Simulation summary

When the recoil ejection of CuO from the surface of initially bare Cu(111), then modified (added O: 4.6 per nm²) (kick along the outward normal to the group CuO as a whole with ligands that it shared with its neighbours, which has 9 Cu-Cu and 2 O-Cu bonds to the surface and whose Cu lies 1.10 Å below the highest atom, 0.66 nm² cell at 0 K) is calculated with r²SCAN, the mean length of its Cu-Cu bonds to the surface (before the kick) is 2.53 Å, the mean length of its O-Cu bonds to the surface (before the kick) is 1.86 Å, the Cu-O bond length within the group (before the kick) is 1.86 Å, the total Bader charge of the group (before the kick) is -0.67 e, the Bader charge of the kicked Cu (before the kick) is 0.27 e and the mean Bader charge of the Cu bonded to it (before the kick) is 0.14 e.